Calculated properties

TaNbW$_{2}$Co$_{8}$ (space group P3m1, No. 156), neutral W vacancy (next to 12 Co, 1 Nb and 3 Ta), calculated in a cell of 36 atoms / r2SCAN+rVV10 / density of states N(E) averaged over approximately E$_{F}$ ± 0.4 eV 1.024 states/eV per atom / spin polarization P close to the Fermi level -31.07 % / net spin magnetic moment per cell 39.27 μ_B / maximum local spin moment 1.708 μ_B
YbAl$_{2}$ (space group Fd-3m, No. 227), neutral O interstitial, 24-atom supercell, Yb-rich conditions / HSE06 (remark: doubtful: it includes the strain energy of another functional's geometry) / formation energy -3.44 eV
La$_{3}$TiSb$_{5}$ (space group P6$_{3}$/mcm, No. 193), As atom occupying a Sb lattice site (8-fold site), 1/20 substitution / optPBE-vdW (remark: doubtful: it includes the strain energy of another functional's geometry) / substitution energy E$_{sub}$ -0.18 eV
Ca$_{2}$MgAsSb (100) surface (space group Cmc2$_{1}$, No. 36), 6.6 Å thick film / HSE06 / electron affinity (EA) 3.34 eV
AuO (001) surface (space group C2/c, No. 15), 7.7 Å thick film / PBEsol / work function Φ 5.91 eV
half-Heusler MgPtSn, neutral Mg vacancy, calculated in a cell of 24 atoms / PBEsol / density of states N(E) averaged over approximately E$_{F}$ ± 0.4 eV 0.460 states/eV per atom
YMn₃Al₂Ga₂O₁₂ (space group No. 12) / PBEsol (remark: not the ground state; doubtful) / m$_{e}$* 1.53 m₀
KZn₄P₃ (space group R3̄m, No. 166), (112̄0) facet, thickness t = 10.0 Å / sX-LDA / electron affinity (EA) 3.48 eV
Ca2Ag3AlSn4 (space group P-4m2), neutral Ag interstitial, 30-atom cell / optB88-vdW / density of states N(E) averaged over approximately E$_{F}$ ± 0.4 eV 0.231 states/eV per atom
Ti2TaNbN4 (space group I4/mmm) / TM / density of states N(E) averaged over approximately E$_{F}$ ± 0.4 eV 0.444 states/eV per atom
Ba$_{3}$SrNb$_{2}$O$_{9}$ (space group P-3m1, No. 164), Cu atom occupying a Nb lattice site, 1/4 substitution / HSE06 (remark: doubtful: it includes the strain energy of another functional's geometry) / substitution energy E$_{sub}$ 12.84 eV
TaMo3ReS10 (space group Cm) / PET-MAD-S 1.6+D3(BJ) (machine-learned potential) / volume per atom 17.9 Å³ per atom